First-principles data

isolated Nb adatom on Cu(110) by r2SCAN+rVV10 (remark: this method missed its lab check on metal adatoms; functionals disagree on its spin; one such structure, met by chance) → adsorption energy from the free atom, once it has entered or rearranged the surface -4.860 eV